Simulation summary

- Zn5BeSe4Br4 in P-42m: evGW0 computed band gap 4.42 eV
- BaPdS in P213, (110) surface: PBEsol ionization potential 2.08 eV